First-principles data

The neutral Cu interstitial (Cu<sub>i</sub>) in ordered Mg<sub>0.5</sub>Zn<sub>0.5</sub>O in P3m1 (cell size N<sub>atoms</sub> = 32) was studied in DFT-PBE, where its largest shift of a host atom equals 0.980 Å.

Within DFT-PBEsol, B on the C site (B<sub>C</sub>) (next to 1 Si) in ZrSiC<sub>2</sub> in R3m (ε<sub>biaxial</sub> = +3.6%, strain plane (0001) in the ordered-cell basis, doping level 1/14) is found to have a substitution energy of 2.17 eV.

Within SCAN, the (001) surface of MgGeO2 in Pnma (5.0 Å film) is found to have a computed band gap of 3.30 eV.

Within DFT-PBE, a (110) film of BaS (about 11 Å thick, with Pb for the outermost Ba) is found to have an electron affinity of 4.55 eV.